Computed values

compound  symmetry  case  functional  remark  result
Cu4Si  I4/m  (121) surface, ending in Cu4Si over Cu4Si  r2SCAN  -  azimuthally averaged tensile surface stress 3.0 N/m
BaCuP  P63/mmc, hexagonal  -  r2SCAN  -  formation energy per atom -0.89 eV atom⁻¹
NH4CsF2  Pnma, orthorhombic  native H interstitial, chemical potential limit: equilibrium with host decomposition phases  r2SCAN with HSE06 band edges  -  ΔH_f (E_F = E_VBM + E_g/2) -0.13 eV
LaSb3Te6  P21/m, monoclinic  Sb on the Te site, 2e (0.13, 0.25, 0.48)  HSE06  -  (0/-1) acceptor level above the valence band 0.00 eV; (0/-1) acceptor level below the conduction band 0.83 eV
Ti5CuSb3  P63/mcm, hexagonal  (10-10)-oriented surface, outermost layer Sb, subsurface Ti  r2SCAN  -  shift of the outer Sb atoms toward the vacuum, relative to the slab midplane 0.15 angstrom
Na2LiGaAs2  Cmce, orthorhombic  (110)-oriented surface, outermost layer Na, subsurface As and Li  r2SCAN  -  shift of the outer Na atoms toward the vacuum, relative to the slab midplane -0.12 angstrom
Ag2SnTeS2  Cmc21, orthorhombic  (100)-oriented surface, outermost layer Ag, subsurface S  r2SCAN+rVV10  -  shift of the outer Ag atoms toward the vacuum, relative to the slab midplane -0.48 angstrom
AsSF  P21/m  N on S's site, in the growth that favours it most  r2SCAN+rVV10 with HSE06 band edges  further charges may be stable  ΔH_f (E_F = E_VBM + E_g/2) 2.54 eV
CuAl0.25Ga0.75Te2  I-42d  random alloy  r2SCAN+rVV10  -  mean Al–Te NN distance 2.63 angstrom; mean Ga–Te NN distance 2.64 angstrom
Y2Hf2O5Se2  I4/mmm  Zr on Y's site  r2SCAN with HSE06 band edges  -  FWHM at room temperature of the luminescence from hole capture by a centre of charge 0 0.49 eV
La3Ga5SnO14  P321, trigonal  Si on the Ga site, Wyckoff position 2d (1/3, 2/3, 0.47)  r2SCAN with HSE06 band edges  By its imaginary polar vibration the perfect crystal would distort at 0 K, and these numbers are for the undistorted form  (+1/0) donor level above the valence band 5.17 eV; (+1/0) donor level below the conduction band 0.00 eV
CoIr4  I4/m, tetragonal  (110)-oriented surface, outermost layer Co, subsurface Ir and, on the other side, outermost layer Ir, subsurface Ir and Ir  r2SCAN  -  γ_avg 3.06 J m-2; directionally averaged mean tensile surface stress f 1.9 N/m
HfO2  Pca21  Sr on Hf's site next to Ti on Hf's site  r2SCAN  the host may rearrange around Sr_Hf–Ti_Hf(0)  association energy (positive = bound) for Sr(Hf)^{0} + Ti(Hf)^{0} -> (Sr(Hf)–Ti(Hf))^{0} 0.70 eV
CsTa(PO4)2  C2/m  (001) surface, ending in half a plane of Cs over O, from the bulk band edges  HSE06  -  E_vac − E_CBM 1.56 eV
HfZrO4 (hafnium zirconate)  P21, monoclinic  neutral O vacancy, 2a position, fractional coordinates 0.04, 0.25, 0.73, oxygen-rich environment  r2SCAN  -  defect formation energy without geometry optimisation 6.52 eV; net magnetic moment change Δμ 0.0 Bohr magnetons
Y2CuFeO6  P21/c  (11-3) surface, ending in O over 3 O, from the bulk band edges  r2SCAN+U  -  VBM depth below vacuum 6.08 eV